Simulation summary

[r²SCAN] La3Pd4Zn7 (space group C2/m): elastic stiffness C11 = 139 GPa, elastic stiffness C12 = 70.1 GPa, elastic stiffness C13 = 61.0 GPa, elastic stiffness C22 = 127 GPa, elastic stiffness C23 = 80.0 GPa, elastic stiffness C33 = 115 GPa
[r²SCAN] Cs2Cu3SnF12 (space group P21/c): elastic stiffness C11 = 54.0 GPa, elastic stiffness C12 = 20.9 GPa, elastic stiffness C13 = 21.3 GPa, elastic stiffness C22 = 69.4 GPa, elastic stiffness C23 = 18.0 GPa, elastic stiffness C33 = 60.8 GPa
[r²SCAN] V4Rh5In (space group P4/mmm, tetragonal): elastic stiffness C11 = 404 GPa, elastic stiffness C12 = 69.9 GPa, elastic stiffness C13 = 164 GPa, elastic stiffness C33 = 325 GPa, elastic stiffness C44 = 102 GPa, elastic stiffness C66 = 57.1 GPa
[r²SCAN] Zr6P2S (space group C2/m): elastic stiffness C44 = 82.7 GPa, elastic stiffness C55 = 73.4 GPa, elastic stiffness C66 = 100 GPa, elastic stiffness C15 = 9.9 GPa, elastic stiffness C25 = -3.2 GPa, elastic stiffness C35 = -12.2 GPa
[r²SCAN+U] BaCa2VF8 (space group P2/m): elastic stiffness C11 = 87.2 GPa, elastic stiffness C12 = 52.3 GPa, elastic stiffness C13 = 48.6 GPa, elastic stiffness C22 = 127 GPa, elastic stiffness C23 = 53.4 GPa, elastic stiffness C33 = 142 GPa
[r²SCAN] CaZn4Ge2 (space group P2/m, monoclinic): elastic stiffness C44 = 18.3 GPa, elastic stiffness C55 = 16.9 GPa, elastic stiffness C66 = 22.2 GPa, elastic stiffness C15 = -1.0 GPa, elastic stiffness C25 = -0.2 GPa, elastic stiffness C35 = 0.2 GPa
[r²SCAN] MgAuAl (space group Pnma, orthorhombic): elastic stiffness C11 = 114 GPa, elastic stiffness C12 = 75.2 GPa, elastic stiffness C13 = 66.6 GPa, elastic stiffness C22 = 126 GPa, elastic stiffness C23 = 92.8 GPa, elastic stiffness C33 = 148 GPa
[r²SCAN] Ca2PtGa2 (space group C2/m): elastic stiffness C44 = 33.4 GPa, elastic stiffness C55 = 27.8 GPa, elastic stiffness C66 = 26.6 GPa, elastic stiffness C15 = -2.6 GPa, elastic stiffness C25 = 5.9 GPa, elastic stiffness C35 = -2.8 GPa
[r²SCAN] ScZr2Ni9 (space group P4/mmm, tetragonal): elastic stiffness C11 = 264 GPa, elastic stiffness C12 = 136 GPa, elastic stiffness C13 = 135 GPa, elastic stiffness C33 = 263 GPa, elastic stiffness C44 = 106 GPa, elastic stiffness C66 = 106 GPa
[r²SCAN+U] Cr3(PO4)2 (space group P21/c): elastic stiffness C46 = -2.4 GPa
[r²SCAN] Sr2Ni2GeN (space group Immm, orthorhombic): elastic stiffness C44 = 22.0 GPa, elastic stiffness C55 = 23.9 GPa, elastic stiffness C66 = 57.7 GPa
[r²SCAN] ScZrPt2Sn2 (space group R3m, rhombohedral): elastic stiffness C11 = 202 GPa, elastic stiffness C12 = 98.3 GPa, elastic stiffness C13 = 93.8 GPa, elastic stiffness C33 = 204 GPa, elastic stiffness C44 = 50.7 GPa, elastic stiffness C14 = -1.3 GPa